DFT results

With r²SCAN+rVV10, we obtain for the reaction SiCl4 → SiCl3* + Cl* on dehydrated amorphous SiO2 with 1.4 free OH groups per nm² and strained, exposed Si atoms (surface cell area 1.45 nm²) (remark: this method missed its lab check on barriers; one patch of a glass that a learned potential made; the slab has a lower form) an activation barrier relative to the adsorbed state of 1.00 eV and a transition-state energy referenced to the reactants at infinite separation of 0.43 eV.
With r²SCAN+rVV10, we obtain for the etch step (*Si)3SiBr + HF(g) → (*Si)3SiF + HBr(g) (HF replacing Br) on Si(111) surface with each topmost Si atom bonded to one Br atom (cell area 1.15 nm²) (remark: this method missed its lab check on barriers; a higher saddle may lie on the way) an Ea (from the adsorbed state) of 1.70 eV, a ΔE‡ measured from the separated reactants of 1.49 eV and an E(TS) − E(adsorbed products) of 1.94 eV.
Calculations on the reaction RuCpEt(CO)2 → Ru(C5H5)Et(CO)* + CO (RuCpEt(CO)2 = dicarbonyl(cyclopentadienyl)(ethyl)ruthenium) on amorphous Si3N4 film surface with NH2 and NH site densities of 4.3 and 4.3 nm⁻², respectively (surface cell area 1.16 nm²) with r²SCAN+rVV10 (remark: this method missed its lab check on barriers; an approximate top, which may be no true saddle; its edge-sharing tetrahedra may be unusually reactive; one patch of a glass that a learned potential made; the slab has a lower form) yield an activation barrier relative to the adsorbed state of 2.22 eV and a transition-state energy referenced to the reactants at infinite separation of 1.41 eV.